DFT-r2SCAN run on NaSrPO4 (P61) finished: bulk modulus B_0 = 59 GPa
diffusion Monte Carlo on cohesion (with LDA's fixed nodes, against r2SCAN) run on Na2H4Te2O7 (P-1) finished: ΔE_coh (DMC − DFT) = -0.12 eV atom⁻¹
r2SCAN+rVV10 run on Cd2Ge2Sb3P (C2), (0 0 1) facet (remark: may be polar) finished: surface energy γ = 0.7 J m-2
r2SCANh run on double perovskite IrFeCa2O6 finished: volume = 11 Å³/atom
r2SCAN+rVV10 run on ordered Ga0.25Al0.75Sb (P-43m) finished: bulk modulus B_0 = 57 GPa
r2SCAN+U run on MgFeCr4O8 (F-43m) (remark: the magnetic order is undecided) finished: net spin moment = 0.1 μ_B/atom
DFT-r2SCAN run on Sr4Al6O12S (I-43m), (100) surface (remark: perhaps lowered by a distortion) finished: surface energy γ = 1.5 J m-2
DFT-r2SCAN run on InPt (C2/m), (1 1 0) facet finished: surface energy γ = 1.1 J m-2
r2SCAN+rVV10 run on GaSe2 (P21/c) finished: modulus of rigidity = 11 GPa, elastic modulus (E) = 27 GPa
a photovoltaic cell's simulation (drift-diffusion, with HSE06's gap and AMSET on r2SCAN's bands) run on TiPbO3 (R-3) finished: η_cell under lamp irradiation = 0 %
r2SCAN+U run on Ti3Ca4O10 (Pbca) finished: modulus of rigidity = 90 GPa, elastic modulus (E) = 228 GPa
a learned potential, quasi-harmonic to first order, on a structure that the potential relaxed and DFT didn't run on Ga2Mg3Se6 (R3) finished: orientationally averaged coefficient of linear thermal expansion α at 300 K from a machine-learned interatomic potential = 7.7 ×10⁻⁶ K⁻¹, linear thermal expansivity α averaged over 300–1000 K with a machine-learned force field = 8.4 ×10⁻⁶ K⁻¹, Grüneisen γ (300 K, ML potential) = 0.59, constant-volume temperature derivative of pressure at 300 K from a machine-learned force field = 0.87 MPa/K, axial thermal expansivity along a at T = 300 K using a machine-learned force field = 9.6 ×10⁻⁶ K⁻¹, α_b (300 K, MLIP) = 9.6 ×10⁻⁶ K⁻¹
DFT-PBEsol run on Pt2Si3 (P63/mmc), (0001) facet finished: WF = 4.4 eV
DFT-r2SCAN run on TiAlLiO4 (P4322), (2 1 0) facet finished: surface energy γ = 1.5 J m-2
r2SCAN+rVV10 run on AgCaSb (P63/mmc) finished: crystal density = 5.91 g cm⁻³, cohesive energy E_c = 3.51 eV atom⁻¹, density of states at the Fermi energy = 0.021 per eV per atom
DFT-r2SCAN run on Fe5TcHf6 (Immm) finished: bulk modulus B_0 = 184 GPa